Calculated properties

## VWNi8 (space group Pmmn), 2 + 2 superlattice
MACE-MPA-0 (machine-learned potential) results
mean atomic volume: 12 Å3/atom

## LaYAu2O4 (lanthanum yttrium gold oxide) (space group No. 164), superlattice period 1 + 1
DFT (r2SCAN) results
remark: doubtful
m_h* (harmonic average over directions): 1.314 mₑ

## BaCa2Zn2CdIn (space group R-3m), 2 + 2 superlattice
DFT-PBEsol results
formation enthalpy: -0.3 eV per atom

## AuAg2S2 (space group I4/mmm)
AM05 results
D(E) averaged from about 0.4 eV below to about 0.4 eV above E_F: 0.204 states/eV per atom

## SnGe4C (space group No. 8)
DFT (r2SCAN) results
mean atomic volume: 20 Å3/atom

## ordered Sc0.5In0.5N (space group No. 115), superlattice period 1 + 1
DFT (LDA) results
formation enthalpy: -1.1 eV per atom

## HfCu (space group P4/nmm)
hybrid DFT (HSE06) results
formation enthalpy: -0.1 eV per atom

## intermetallic VFePt2 (space group No. 123)
DFT-PBEsol results
remark: doubtful
formation enthalpy: -0.4 eV per atom